Calculated properties

HSE06 predicts that Ta on the Mg site in normal spinel magnesium aluminum oxide has a Ta–O nearest-neighbour bond length for charge 0 of 1.98 Å, a magnitude of the Ta displacement from its lattice site for defect charge 0 of 0.36 Å, a Ta–O nearest-neighbour bond length for charge -1 of 1.92 Å, a magnitude of the Ta displacement from its lattice site for defect charge -1 of 0.41 Å, a Ta–O nearest-neighbour bond length for charge -2 of 1.98 Å and a magnitude of the Ta displacement from its lattice site for defect charge -2 of 0.45 Å.